Task: estimate the LAK on r2SCAN geometries result for an O atom (bonded to 2 Ga and 1 Zn; 3.30 Å from the defect) at interstitial H (charge +1; as a hydroxyl; nearest metals Zn at 2.6 Å, Ga at 2.8 Å, In at 2.8 Å, In at 2.8 Å and Ga at 2.9 Å) in non-crystalline In–Ga–Zn oxide with [In]:[Ga]:[Zn] = 2:1:3 (remark: such values missed their lab check; a learned potential made the glass; includes a lasting rearrangement of the glass).
Answer: ¹⁷O quadrupolar coupling constant C_Q 3.71 MHz

Task: estimate the DD-r2SCAN result for Au<sub>Si</sub>-Ga<sub>Si</sub> in Si (net spin 1 μB at charge +1 and 2 μB at charge 0) (remark: the spin is unsure).
Answer: generalized coordinate change ΔQ, charge states +1/0 1.52 amu^½ Å and largest atomic displacement between the +1 and 0 charge states 0.08 Å

Task: estimate the RPBE//rev-vdW-DF2 result for the reaction Rh(MeCp)(chd)* → Rh(cyclo[C(CH2)CHCHCHCH])(chd)* + H* on Rh(111) precovered with 7.6 CO per nm² (1.57 nm² cell, chd: 1,3-cyclohexadiene).
Answer: change in transition-state energy from the clean surface, with both energies relative to the gas 0.29 eV

Q: What does harmonic transition-state theory on r2SCAN+rVV10//rev-vdW-DF2 give for SiHCl<sub>3</sub>* → SiCl<sub>3</sub>* + H* on the Sc/Si-terminated ScSi(010) surface (lattice constants c < a < b) (remark: the same calculation in rev-vdW-DF2 missed its lab check on barriers; the path may rise further; it probably has a faster way to split; only an estimate, as no saddle converged; a reactant or product has no intact minimum; further bonds break past the saddle)?
A: The log10(k<sub>rev</sub>/s⁻¹) at 300 °C, per site at unit coverages is 13.1.